Simulation summary

* tetragonal germanium dioxide, +0.5% equibiaxial strain in (001): r²SCAN strain energy 0.551 meV/atom, average in-plane stress (tensile positive) 2.013 GPa
* Fe2OSe in Cmmm, +2% biaxial strain in the (001) plane, other dimensions held: GGA-PBEsol (remark: doubtful) strain energy 10.21 meV/atom
* octalithium silicate (Li₈SiO₆) in P6₃cm, shear strain of +1.5% between the [112̄0] and [11̄00] directions: PET-OMAD-S+D3(BJ) (machine-learned potential) strain energy 0.347 meV/atom, shear stress component 0.866 GPa
* WSSe in P6̄m2, -2.4% equibiaxial strain in (0001): PBE+D3(BJ) strain energy 19.71 meV/atom, average in-plane stress (tensile positive) -7.145 GPa
* ordered BaZr₀.₅Ti₀.₅O₃ in P4mm, -3.6% equibiaxial strain in (001): rigid-ion Morse (force field) (remark: doubtful) strain energy 42.59 meV/atom, average in-plane stress (tensile positive) -14.78 GPa
* NbZrHf₂O₈ in P4̄m2, -0.5% equibiaxial strain in (110): GGA-PBEsol strain energy 0.868 meV/atom, average in-plane stress (tensile positive) -2.178 GPa
* AlY₃O₆ in Cm, shear strain of +1.5% between the [100] and [010] directions: GGA-PBE strain energy 0.901 meV/atom, shear stress component 1.422 GPa
* Ti₅SiN₈ in I4̄, -1% uniaxial deformation along [100]: GGA-PBE strain energy 0.262 meV/atom, uniaxial stress (+ tensile, − compressive) -0.691 GPa
* NiCo₃Si₈ in C2/m, +1.6% equibiaxial strain in (100): PET-OMat-S (machine-learned potential) strain energy 5.198 meV/atom, average in-plane stress (tensile positive) 3.897 GPa
* alpha-Ti₃C₂Si, +1% uniaxial deformation along [11̄00]: PET-OMat-S (machine-learned potential) strain energy 1.097 meV/atom, uniaxial stress (+ tensile, − compressive) 2.863 GPa
* HfCo₂Si₂ in I4/mmm, -2.4% equibiaxial strain in (001): PET-OMat-S (machine-learned potential) strain energy 16.33 meV/atom, average in-plane stress (tensile positive) -8.348 GPa
* ordered Na₀.₇₅Li₀.₂₅S in P3̄m1, +1.2% equibiaxial strain in (0001): SevenNet-l3i5+D3(BJ) (machine-learned potential) strain energy 1.235 meV/atom, average in-plane stress (tensile positive) 0.822 GPa
* MgZnO2 in P3m1, +2% uniaxial strain along [0001], other dimensions held: GGA-PBEsol strain energy 1.981 meV/atom, uniaxial stress (+ tensile, − compressive) 3.500 GPa
* indium sulfide (In₂S₃) in R3̄m, uniaxially strained by +2% along [11̄00], zero transverse strain: PBE+D3(BJ) strain energy 2.893 meV/atom, uniaxial stress (+ tensile, − compressive) 2.119 GPa
* zirconium silicon sulfide (ZrSiS) in P4/nmm, +0.8% equibiaxial strain in (110): PET-MAD-S 1.6 (machine-learned potential) strain energy 1.710 meV/atom, average in-plane stress (tensile positive) 2.025 GPa
* ordered Hf₀.₅Zr₀.₅Sn₀.₅Si₀.₅O₄ in Pmmm, shear strain of +2.25% between the [010] and [100] directions: SevenNet-0 (machine-learned potential) strain energy 2.275 meV/atom, shear stress component 2.772 GPa
* TiBi₂MgO₆ in R3̄, -3% equibiaxial strain in (0001): GGA-PBEsol strain energy 20.79 meV/atom, average in-plane stress (tensile positive) -9.154 GPa
* Ni₅Co₃Si₃Ge in Pm, shear strain of +1.12% between the [001] and [100] directions: PET-OMat-S (machine-learned potential) strain energy 0.291 meV/atom, shear stress component 0.735 GPa
* rock-salt LiCl in Fm-3m, +1% biaxial strain in the (110) plane: GGA-PBEsol strain energy 0.577 meV/atom, average in-plane stress (tensile positive) 0.736 GPa
* fluorite-type purple plague, +0.5% uniaxial deformation along [111]: EAM (force field) strain energy -0.197 meV/atom, uniaxial stress (+ tensile, − compressive) -0.626 GPa
* ScInN2 in P4/mmm, +3% uniaxial strain along [001], other dimensions held: GGA-PBE strain energy 8.626 meV/atom, uniaxial stress (+ tensile, − compressive) 6.910 GPa
* ordered NaTa₀.₅Nb₀.₅O₃ in P4/m, +3% equibiaxial strain in (001): GGA-PBE strain energy 16.99 meV/atom, average in-plane stress (tensile positive) 7.454 GPa
* Zr₂HfN₃ in Immm, (100) plane strained biaxially by +2%, remaining dimensions unchanged: PET-OMat-S (machine-learned potential) strain energy 15.94 meV/atom, average in-plane stress (tensile positive) 10.27 GPa
* ordered Ge₀.₆₂₅Sn₀.₃₇₅ in P3m1, uniaxially strained by -3.6% along [0001], zero transverse strain: PET-OMat-S (machine-learned potential) strain energy 12.49 meV/atom, uniaxial stress (+ tensile, − compressive) -3.962 GPa